First-principles data

When La$_3$PdPt$_2$Sn$_3$ (P$\bar{6}$2m) is calculated with DFT (r2SCAN), the wavelength of the dip in R(λ) is 420 nm and the reflectivity at the dip wavelength is 43 %.
We ran r²SCAN+U on SrYNiO$_4$ (I4mm) and found that its wavelength of the dip in R(λ) is 550 nm and its reflectivity at the dip wavelength is 9 %.
We ran DFT (r2SCAN) on HoRhSn (P-62m) and found that its wavelength of the dip in R(λ) is 700 nm and its reflectivity at the dip wavelength is 44 %.
We ran DFT (r2SCAN) on ScPt2Si3 (C2/m) and found that its wavelength of the dip in R(λ) is 720 nm and its reflectivity at the dip wavelength is 42 %.
When Hf2Pt3Ag (P4mm) is calculated with DFT (r2SCAN), the wavelength of the dip in R(λ) is 650 nm and the reflectivity at the dip wavelength is 32 %.
We ran DFT (r2SCAN) on AgZn$_3$ (Imm2) and found that its wavelength of the dip in R(λ) is 700 nm and its reflectivity at the dip wavelength is 61 %.
We ran r²SCAN+rVV10 on TaSe5 (Cmcm) and found that its wavelength of the dip in R(λ) is 410 nm and its reflectivity at the dip wavelength is 27 %.
When La$_4$ZnIn$_3$ (P4/mmm) is calculated with DFT (r2SCAN), the wavelength of the dip in R(λ) is 650 nm and the reflectivity at the dip wavelength is 57 %.
When Sc2Ru3Ga3 (Pmmm) is calculated with DFT (r2SCAN), the wavelength of the dip in R(λ) is 510 nm and the reflectivity at the dip wavelength is 45 %.
We ran DFT (r2SCAN) on CaLaIrGe2 (C2/m) and found that its wavelength of the dip in R(λ) is 570 nm and its reflectivity at the dip wavelength is 40 %.
We ran DFT (r2SCAN) on La3Rh2Si3 (Cmcm) and found that its wavelength of the dip in R(λ) is 450 nm and its reflectivity at the dip wavelength is 43 %.
When BiTiS$_2$ (P3m1) is calculated with r²SCAN+rVV10, the wavelength of the dip in R(λ) is 560 nm and the reflectivity at the dip wavelength is 40 %.
We ran DFT (r2SCAN) on V$_5$Mn$_4$Fe (P4/mmm) and found that its wavelength of the dip in R(λ) is 500 nm and its reflectivity at the dip wavelength is 47 %.
We ran DFT (r2SCAN) on AcRhSbO (P4/nmm) and found that its wavelength of the dip in R(λ) is 450 nm and its reflectivity at the dip wavelength is 29 %.
When LaZnSn (P$\bar{6}$m2) is calculated with DFT (r2SCAN), the wavelength of the dip in R(λ) is 620 nm and the reflectivity at the dip wavelength is 40 %.
When Sc5Ti (Cmmm) is calculated with DFT (r2SCAN), the wavelength of the dip in R(λ) is 420 nm and the reflectivity at the dip wavelength is 43 %.
When CaNiAl3 (I4mm) is calculated with DFT (r2SCAN), the wavelength of the dip in R(λ) is 540 nm and the reflectivity at the dip wavelength is 49 %.
When NbPdAu$_2$ (P4/mmm) is calculated with DFT (r2SCAN), the wavelength of the dip in R(λ) is 480 nm and the reflectivity at the dip wavelength is 54 %.
We ran DFT (r2SCAN) on CuAmOTe (P4/nmm) and found that its wavelength of the dip in R(λ) is 740 nm and its reflectivity at the dip wavelength is 15 %.
When TaNbMo$_4$ (Cmmm) is calculated with DFT (r2SCAN), the wavelength of the dip in R(λ) is 540 nm and the reflectivity at the dip wavelength is 55 %.
When PdPt$_2$Se$_4$ (Fd$\bar{3}$m) is calculated with DFT (r2SCAN), the wavelength of the dip in R(λ) is 400 nm and the reflectivity at the dip wavelength is 35 %.
When ThOs$_2$Si$_2$ (I4/mmm) is calculated with DFT (r2SCAN), the wavelength of the dip in R(λ) is 720 nm and the reflectivity at the dip wavelength is 35 %.
We ran DFT (r2SCAN) on LaZn$_4$Ge$_3$ (P4/mmm) and found that its wavelength of the dip in R(λ) is 540 nm and its reflectivity at the dip wavelength is 56 %.
When HoPdIn (P$\bar{6}$2m) is calculated with DFT (r2SCAN), the wavelength of the dip in R(λ) is 570 nm and the reflectivity at the dip wavelength is 46 %.